First-principles data

| compound | functional | remark | result |
|---|---|---|---|
| P4/mmm MnGa(001) on Pnma CaSnO3(010) | r2SCAN+rVV10 with HSE06 band edges | this method failed a lab check: a barrier's change between two metals on one substrate | n-type SBH 1.10 eV; p-type SBH 3.11 eV |
| Fm-3m Ag(110) on R-3m CaGa2As2(11-20) | r2SCAN+rVV10 | this method failed a lab check: work of separation | work of separation 1.39 J m⁻² |